Computed values

We ran DD-PBE0 on HSE06 geometries on a S substitutional on O paired with a Si substitutional on Hf in monoclinic hafnium oxide (charge +1, spin 1/2, on the O site with 4 Hf at a mean 2.20 Å, about C1 symmetry, nucleus: S with 1 Si at 2.18 Å, 1 O at 2.35 Å and 3 Hf at 2.57 to 2.76 Å, part of the defect and with the most spin) (remark: this charge is never the stable one; the isotropic part lacks core polarization) and found that its isotropic hyperfine parameter a for ³³S is 31.1 MHz and its b(³³S) [A∥ = a + 2b] is 51.7 MHz.

When a Mg substitutional on Si paired with a S substitutional on O in α-quartz silica (P3_221) (charge +1, spin 1/2, about C1 symmetry, nucleus: S with 1 O at 1.59 Å and 1 Si at 2.32 Å, part of the defect and with the most spin) is calculated with PBEsol on HSE06 geometries (remark: this charge is never the stable one; the isotropic part lacks core polarization), the isotropic hyperfine parameter a for ³³S is 36.5 MHz and the b(³³S) [A∥ = a + 2b] is 68.6 MHz.

When a Fe substitutional on Ga paired with a S substitutional on O in beta-gallium oxide (C2/m) (charge 0, spin 5/2, on the O site with 3 Ga at a mean 1.91 Å and the Ga site with 6 O at a mean 2.00 Å, about C1 symmetry, nucleus: S with 2 Ga at 2.18 to 2.28 Å and 1 Fe at 2.31 Å, part of the defect, 2.31 Å from the atom with the most spin) is calculated with HSE06 hybrid DFT (remark: the isotropic part lacks core polarization), the isotropic hyperfine parameter a for ³³S is 6.74 MHz and the b(³³S) [A∥ = a + 2b] is 2.55 MHz.